LAK run on hexagonal SrHfCu10 in P6/mmm, -1.5% (10-10) biaxial strain finished: average in-plane stress (tensile positive) = -2.545 GPa
DFT-PBEsol run on ScInGaAlO6 in R3, -3% biaxial strain in the (0001) plane finished: average in-plane stress (tensile positive) = -13.01 GPa
DFT (LDA) run on tetragonal rutile tin(IV) oxide, +3% (001) biaxial strain finished: average in-plane stress (tensile positive) = 8.468 GPa
DFT-PBEsol run on alpha-tungstia in P4/nmm, -3% (001) biaxial strain finished: average in-plane stress (tensile positive) = -13.11 GPa